formula & case & theory & remark & Cl-Hf distance of the newly formed bond in the product [Å] \\
\hline
amorphous HfO$_2$ with 6.7 F/nm² & ligand transfer F* + SiCl3(CH3) → Cl* + SiFCl2(CH3), which hands Cl to a top Hf atom (originally bonded to 5 F and 1 O), 1.19 nm² slab cell & r²SCAN+rVV10 & one patch of a glass that a learned potential made; the surface is metastable, as it has a lower form & 2.35 \\